4H-silicon carbide (P6$_3$mc), Ag dopant on a C site, 4H phase, 1×10²⁰ cm⁻³ defects on C h sites, charge state +3, without free-carrier scattering, orientationally averaged | HSE06 (partly with r²SCAN force constants) + T-matrix and Boltzmann transport (remark: the same calculation in r2SCAN missed its lab check on dopants that give free carriers; the defect's scattering is probably a little low; from a small supercell, whose images affect the defect strongly) | relative decrease in lattice thermal conductivity κ$_L$ at room temperature 68 % | extra thermal resistivity at room temperature 4.5 m K/kW
indium gallium zinc oxide (R3m), Er dopant on a Ga site, ordered structure, neutral defects, concentration 1 × 10²⁰ cm⁻³, directionally averaged | PBEsol (partly with r²SCAN force constants) + T-matrix and Boltzmann transport (remark: the same calculation in r2SCAN missed its lab check; the real, disordered material conducts heat much less well; probably a little high, from the phonon mesh) | relative decrease in lattice thermal conductivity κ$_L$ at room temperature 18 % | extra thermal resistivity at room temperature 9.4 m K/kW